DFT results

With r2SCAN, we obtain for MgPd5Au2 (Pbam) a number of electrons in occupied 4d states per Pd atom of 9.4, a palladium 4d band centre (filled states only, Fermi level at zero) of -2.24 eV, a number of electrons in occupied 5d states per Au atom of 9.7 and a gold 5d band centre (filled states only, Fermi level at zero) of -4.21 eV.